First-principles data

r²SCAN gives AlCo (space group Pm-3m) (in uniaxial strain normal to (100), lateral lattice held) (remark: run without spin, though a magnetic state lies lower at the highest stress) a true tensile stress (at 1.2% tensile strain) of 3.88 GPa, a true tensile stress (at 3% tensile strain) of 8.79 GPa, a true tensile stress (at 6% tensile strain) of 15.4 GPa, a true tensile stress (at 9% tensile strain) of 20.4 GPa, a true tensile stress (at 12% tensile strain) of 24.5 GPa and a true tensile stress (at 15% tensile strain) of 27.7 GPa.
r²SCAN gives RuSi (space group Pm-3m) (under a constant hydrostatic tension of 2 GPa, in tension along [111], other stresses relaxed, stress and strain counted from the hydrostatic state) (remark: past the first instability in r2SCAN) a true tensile stress (at 22.5% tensile strain) of 20.3 GPa, a true tensile stress (at 25% tensile strain) of 20.3 GPa, a true tensile stress (at 27.5% tensile strain) of 20.1 GPa, a true tensile stress (at 30% tensile strain) of 19.9 GPa and a true tensile stress (at 32.5% tensile strain) of 19.7 GPa.
GGA-PBEsol gives CuPd (space group Pm-3m) (in tension along [100], other stresses relaxed) a true tensile stress (at 1% tensile strain) of 0.51 GPa and a true tensile stress (at 2.5% tensile strain) of 1.04 GPa.
r²SCAN predicts that GeNi (space group Pnma) (MnP-type structure, axes b < a < c, in tension along [001], other stresses relaxed) has a true tensile stress (at 1% tensile strain) of 1.14 GPa, a true tensile stress (at 2.5% tensile strain) of 3.04 GPa, a true tensile stress (at 5% tensile strain) of 5.25 GPa, a true tensile stress (at 6.2% tensile strain) of 6.14 GPa, a true tensile stress (at 6.9% tensile strain) of 6.44 GPa and a true tensile stress (at 7.5% tensile strain) of 6.59 GPa.
RPBE gives Pd2Al3 (space group P-3m1) (D513 structure, in tension along [2-1-10], other stresses relaxed) a true tensile stress (at 1% tensile strain) of 1.59 GPa, a true tensile stress (at 2.5% tensile strain) of 3.85 GPa, a true tensile stress (at 5% tensile strain) of 7.30 GPa, a true tensile stress (at 7.5% tensile strain) of 10.3 GPa, a true tensile stress (at 10% tensile strain) of 12.9 GPa and a true tensile stress (at 12.5% tensile strain) of 14.9 GPa.
r²SCAN predicts that N2OSi2 (space group Cmc21) (sinoite structure, axes c < b < a, in tension along [100], other stresses relaxed) has a true tensile stress (at 15% tensile strain) of 43.8 GPa, a true tensile stress (at 17.5% tensile strain) of 50.2 GPa, a true tensile stress (at 20% tensile strain) of 56.0 GPa, a true tensile stress (at 22.5% tensile strain) of 61.1 GPa, a true tensile stress (at 25% tensile strain) of 65.5 GPa and a true tensile stress (at 27.5% tensile strain) of 69.1 GPa.
r²SCAN predicts that Ru (space group Fm-3m) (under a constant hydrostatic pressure of 8 GPa, in tension along [100], other stresses relaxed, stress and strain counted from the hydrostatic state) (remark: past the first instability in r2SCAN) has a true tensile stress (at 25% tensile strain) of 54.3 GPa, a true tensile stress (at 27.5% tensile strain) of 54.2 GPa, a true tensile stress (at 30% tensile strain) of 53.8 GPa and a true tensile stress (at 32.5% tensile strain) of 52.2 GPa.
GGA-PBEsol predicts that an ordered substitutional alloy with Li occupying 1/16 of the W sites in W (space group Im-3m) (neutral W15Li cell of symmetry Pm-3m, in tension along [100], other stresses relaxed) has a true tensile stress (at 15% tensile strain) of 26.3 GPa, a true tensile stress (at 16.2% tensile strain) of 25.8 GPa and a true tensile stress (at 17.5% tensile strain) of 24.6 GPa.
r²SCAN predicts that GeTe (space group R3m) (polar rhombohedral structure, in uniaxial strain normal to (11-20), lateral lattice held) has a true tensile stress (at 1.2% tensile strain) of 1.08 GPa and a true tensile stress (at 3% tensile strain) of 2.50 GPa.
RPBE gives an ordered substitutional alloy with Ir occupying 1/16 of the Cu sites in Cu (space group Fm-3m) (neutral Cu15Ir cell of symmetry Im-3m, in tension along [110], other stresses relaxed) a true tensile stress (at 10% tensile strain) of 4.25 GPa.
RPBE gives an ordered substitutional alloy with Ni occupying 1/16 of the Mo sites in Mo (space group Im-3m) (neutral Mo15Ni cell of symmetry Pm-3m, in tension along [100], other stresses relaxed) a true tensile stress (at 1% tensile strain) of 3.04 GPa, a true tensile stress (at 2.5% tensile strain) of 7.24 GPa, a true tensile stress (at 5% tensile strain) of 13.3 GPa, a true tensile stress (at 7.5% tensile strain) of 17.9 GPa, a true tensile stress (at 10% tensile strain) of 21.0 GPa and a true tensile stress (at 11.2% tensile strain) of 21.7 GPa.
GGA-PBEsol predicts that AsIn (space group F-43m) (in tension along [211], other stresses relaxed) has a true tensile stress (at 1% tensile strain) of 0.72 GPa, a true tensile stress (at 2.5% tensile strain) of 1.80 GPa, a true tensile stress (at 5% tensile strain) of 3.57 GPa, a true tensile stress (at 7.5% tensile strain) of 5.23 GPa, a true tensile stress (at 10% tensile strain) of 6.71 GPa and a true tensile stress (at 12.5% tensile strain) of 7.99 GPa.
r²SCAN gives Ni3Si (space group Pm-3m) (L12 structure, in tension along [111], other stresses relaxed) (remark: past the first instability in r2SCAN) a true tensile stress (at 10% tensile strain) of 26.4 GPa, a true tensile stress (at 12.5% tensile strain) of 29.9 GPa, a true tensile stress (at 15% tensile strain) of 32.3 GPa, a true tensile stress (at 17.5% tensile strain) of 33.7 GPa, a true tensile stress (at 20% tensile strain) of 34.4 GPa and a true tensile stress (at 22.5% tensile strain) of 34.3 GPa.
r²SCAN predicts that Al3Ta (space group I4/mmm) (D022 structure, under a constant hydrostatic tension of 2 GPa, in tension along [100], other stresses relaxed, stress and strain counted from the hydrostatic state) (remark: past the first instability in r2SCAN) has a true tensile stress (at 13.8% tensile strain) of 22.3 GPa, a true tensile stress (at 15% tensile strain) of 22.6 GPa, a true tensile stress (at 15.6% tensile strain) of 22.2 GPa, a true tensile stress (at 16.2% tensile strain) of 20.3 GPa and a true tensile stress (at 17.5% tensile strain) of -2.13 GPa.
GGA-PBEsol gives NiSi2 (space group Fm-3m) (fluorite-type structure, in tension along [100], other stresses relaxed) (remark: past the first instability in r2SCAN) a true tensile stress (at 70% tensile strain) of 31.3 GPa.
RPBE gives Co (space group P63/mmc) (under a constant hydrostatic pressure of 4 GPa, in tension along [0001], other stresses relaxed, stress and strain counted from the hydrostatic state) (remark: past the first instability in PBEsol) a true tensile stress (at 27.5% tensile strain) of 36.2 GPa, a true tensile stress (at 30% tensile strain) of 36.2 GPa, a true tensile stress (at 32.5% tensile strain) of 35.9 GPa, a true tensile stress (at 35% tensile strain) of 35.5 GPa and a true tensile stress (at 37.5% tensile strain) of 35.0 GPa.
GGA-PBEsol predicts that NNb (space group Fm-3m) (in uniaxial strain normal to (110), lateral lattice held) (remark: in r2SCAN the structure is unstable, or nearly so, even before it's strained) has a true tensile stress (at 36% tensile strain) of 51.4 GPa, a true tensile stress (at 39% tensile strain) of 51.1 GPa, a true tensile stress (at 42% tensile strain) of 50.6 GPa and a true tensile stress (at 45% tensile strain) of 49.9 GPa.
r²SCAN+rVV10 gives GaS (space group P63/mmc) (β-GaS-type structure, in tension along [0001], other stresses relaxed) (remark: the structure may change to another form before the highest stress) a true tensile stress (at 10% tensile strain) of 1.17 GPa and a true tensile stress (at 12.5% tensile strain) of 1.06 GPa.
r²SCAN predicts that MoSi2 (space group P6222) (C40 structure, in tension along [0001], other stresses relaxed) (remark: treated as a metal, though r2SCAN gives it a small gap) has a true tensile stress (at 1% tensile strain) of 3.71 GPa, a true tensile stress (at 2.5% tensile strain) of 8.70 GPa, a true tensile stress (at 5% tensile strain) of 15.7 GPa, a true tensile stress (at 7.5% tensile strain) of 21.2 GPa, a true tensile stress (at 10% tensile strain) of 25.4 GPa and a true tensile stress (at 12.5% tensile strain) of 28.5 GPa.